Calculated properties

r2SCAN run on Cl solute at the Σ9(221)[1-10] STGB in fcc Cu, Cu-site substitution, d = 0.5 Å from the GB plane, GB area per solute 0.77 nm² (remark: this method missed its lab check) finished: impurity segregation energy with respect to the substitutional position in bulk Cu (negative = attractive) = -0.78 eV